First-principles data

Formula, Space group, Method, Remark, Formation energy per atom [eV atom⁻¹], experiment
LaN2, "C2/c, monoclinic", WC, doubtful: it includes the strain energy of another functional's geometry, -1.24, -
AgAlS2, "R-3m, rhombohedral", r²SCAN, -, -0.88, -
Bi2O2S, "P-3m1, trigonal", TM, -, -1.09, -
Sr6SnSiO2, "Fm-3m, cubic", MACE-MPA-0 (machine-learned potential), -, -1.46, -
Cs2TlCl5, "I4mm, tetragonal", HSE06, doubtful: it includes the strain energy of another functional's geometry, -1.49, -
AgCdAsS4, "I-4, tetragonal", MACE-MPA-0 (machine-learned potential), -, -0.18, -
Hf2NbCN2, "Imm2, orthorhombic", HSE06, doubtful: it includes the strain energy of another functional's geometry, -1.39, -
In2Ga2Se3Te, "R3m, rhombohedral", LDA, -, -0.46, -
Zr2PSeS, "P2/m, monoclinic", LDA, doubtful: it includes the strain energy of another functional's geometry, -1.49, -
fluorite-type BaCl2, -, LDA, -, -2.99, BaCl2 (Pnma): formation enthalpy -862.7 kJ/mol (298 K)
Y4ZnSi3, "P4/mmm, tetragonal", PBEsol, -, -0.52, -
VNi, "P4/mmm, tetragonal", PET-OMat-S (machine-learned potential), -, -0.19, -
Ge3P4, Fd-3m, PBEsol, -, 0.22, -
Ti4TaCu3, "P4/mmm, tetragonal", MACE-MPA-0 (machine-learned potential), -, -0.04, -
Pd5In, "P-62m, hexagonal", vdW-DF3-opt1, -, -0.31, -
Ta5Al, "Cmmm, orthorhombic", RPA@r2SCAN, -, -0.07, -